Simulation summary

Formula & Space group & Method & Result \\
\hline
VCrC & P2₁2₁2, orthorhombic & r²SCAN & n(V 3d) per atom summed over filled states 3.8; mean energy of the filled vanadium 3d states measured from the Fermi level -2.58 eV; n(Cr 3d) per atom summed over filled states 5.1; mean energy of the filled chromium 3d states measured from the Fermi level -2.55 eV; n(C 2p) per atom summed over filled states 3.3; mean energy of the filled carbon 2p states measured from the Fermi level -4.89 eV \\
SrCaPtAu & Amm2, orthorhombic & r²SCAN & n(Pt 5d) per atom summed over filled states 9.5; mean energy of the filled platinum 5d states measured from the Fermi level -2.53 eV; n(Au 5d) per atom summed over filled states 9.8; mean energy of the filled gold 5d states measured from the Fermi level -4.93 eV \\
Rb3Ca2PbBr9 & P-3m1 & r²SCAN+rVV10 & n(Rb 4p) per atom summed over filled states 6.0; centre of gravity of the occupied Rb 4p states with respect to the top of the valence band -9.93 eV; n(Pb 6s) per atom summed over filled states 2.0; centre of gravity of the occupied Pb 6s states with respect to the top of the valence band -5.83 eV; n(Pb 6p) per atom summed over filled states 1.4; n(Br 4p) per atom summed over filled states 5.7 \\
C₆H₁₈Cl₄MnN₂ & P2₁/c, monoclinic & r²SCAN+rVV10 & n(C 2p) per atom summed over filled states 3.0; centre of gravity of the occupied C 2p states with respect to the top of the valence band -5.49 eV; n(Cl 3p) per atom summed over filled states 5.7; centre of gravity of the occupied Cl 3p states with respect to the top of the valence band -2.46 eV \\
Zr₂TiPd & P4/mmm, tetragonal & r²SCAN & n(Zr 4d) per atom summed over filled states 3.1; mean energy of the filled zirconium 4d states measured from the Fermi level -1.77 eV; n(Ti 3d) per atom summed over filled states 2.9; mean energy of the filled titanium 3d states measured from the Fermi level -1.11 eV; n(Pd 4d) per atom summed over filled states 9.2; mean energy of the filled palladium 4d states measured from the Fermi level -3.87 eV \\
ordered In₀.₆₂₅Ga₀.₃₇₅ & Cmmm, orthorhombic & r²SCAN & n(In 5s) per atom summed over filled states 1.3; mean energy of the filled indium 5s states measured from the Fermi level -4.49 eV; n(In 5p) per atom summed over filled states 1.7; mean energy of the filled indium 5p states measured from the Fermi level -3.69 eV; n(Ga 4s) per atom summed over filled states 1.3; mean energy of the filled gallium 4s states measured from the Fermi level -5.13 eV \\
LaRu₂Sb₂ & I4/mmm, tetragonal & r²SCAN & n(Sb 5s) per atom summed over filled states 1.5; mean energy of the filled antimony 5s states measured from the Fermi level -10.55 eV; n(Sb 5p) per atom summed over filled states 3.2; mean energy of the filled antimony 5p states measured from the Fermi level -4.22 eV \\
CsLiNpO₃ & Cmcm, orthorhombic & r²SCAN+U & n(Cs 5p) per atom summed over filled states 5.9; centre of gravity of the occupied Cs 5p states with respect to the top of the valence band -8.87 eV; n(Np 6d) per atom summed over filled states 1.5; centre of gravity of the occupied Np 6d states with respect to the top of the valence band -3.88 eV; n(Np 5f) per atom summed over filled states 3.8; centre of gravity of the occupied Np 5f states with respect to the top of the valence band -1.11 eV \\
Rb₂K₃TlF₆ & C2/m, monoclinic & r²SCAN & n(Rb 4p) per atom summed over filled states 5.9; centre of gravity of the occupied Rb 4p states with respect to the top of the valence band -8.64 eV; n(K 3p) per atom summed over filled states 6.0; centre of gravity of the occupied K 3p states with respect to the top of the valence band -11.11 eV; n(Tl 6s) per atom summed over filled states 1.8; centre of gravity of the occupied Tl 6s states with respect to the top of the valence band -2.61 eV \\
Gd₃SbO₃ & C2/m, monoclinic & r²SCAN & n(Sb 5p) per atom summed over filled states 4.0; centre of gravity of the occupied Sb 5p states with respect to the top of the valence band -2.21 eV; n(O 2p) per atom summed over filled states 4.8; centre of gravity of the occupied O 2p states with respect to the top of the valence band -5.26 eV \\
Sc₄GeS₂ & Cmcm, orthorhombic & r²SCAN & n(Sc 3d) per atom summed over filled states 1.9; mean energy of the filled scandium 3d states measured from the Fermi level -2.38 eV; n(Ge 4s) per atom summed over filled states 1.4; mean energy of the filled germanium 4s states measured from the Fermi level -8.65 eV; n(Ge 4p) per atom summed over filled states 3.5; mean energy of the filled germanium 4p states measured from the Fermi level -2.31 eV \\
Cs₂ZnTiSe₄ & Fddd, orthorhombic & r²SCAN+rVV10 & n(Se 4p) per atom summed over filled states 4.9; centre of gravity of the occupied Se 4p states with respect to the top of the valence band -1.52 eV \\
Sr₂Pd₃Zn₄Ga & P4̄m2, tetragonal & r²SCAN & n(Pd 4d) per atom summed over filled states 9.6; mean energy of the filled palladium 4d states measured from the Fermi level -3.01 eV; n(Zn 3d) per atom summed over filled states 10; mean energy of the filled zinc 3d states measured from the Fermi level -7.33 eV; n(Ga 4s) per atom summed over filled states 1.6; mean energy of the filled gallium 4s states measured from the Fermi level -6.08 eV \\
Zr₃Co₂Zn₃ & P6̄2m, hexagonal & r²SCAN & n(Zr 4d) per atom summed over filled states 3.4; mean energy of the filled zirconium 4d states measured from the Fermi level -2.17 eV; n(Co 3d) per atom summed over filled states 7.9; mean energy of the filled cobalt 3d states measured from the Fermi level -2.10 eV; n(Zn 3d) per atom summed over filled states 9.9; mean energy of the filled zinc 3d states measured from the Fermi level -7.27 eV \\
Zn2Ga2Sn & I4/mmm & r²SCAN & n(Sn 5s) per atom summed over filled states 1.8; mean energy of the filled tin 5s states measured from the Fermi level -6.56 eV; n(Sn 5p) per atom summed over filled states 2.6; mean energy of the filled tin 5p states measured from the Fermi level -3.15 eV \\
La₃ONTe₂ & Pnma, orthorhombic & r²SCAN+rVV10 & n(N 2p) per atom summed over filled states 3.8; centre of gravity of the occupied N 2p states with respect to the top of the valence band -1.24 eV; n(Te 5s) per atom summed over filled states 1.7; centre of gravity of the occupied Te 5s states with respect to the top of the valence band -9.87 eV; n(Te 5p) per atom summed over filled states 4.6; centre of gravity of the occupied Te 5p states with respect to the top of the valence band -1.46 eV \\